{"formula": "triclinic C32H30N6O6V2", "sg": "P-1, triclinic", "xc": "r2SCAN+rVV10", "nearest-neighbour bond length d(H–C) [Å]": 1.08, "nearest-neighbour bond length d(C–O) [Å]": 1.33, "nearest-neighbour bond length d(N–C) [Å]": 1.33, "nearest-neighbour C–C distance [Å]": 1.38, "nearest-neighbour bond length d(V–O) [Å]": 1.63}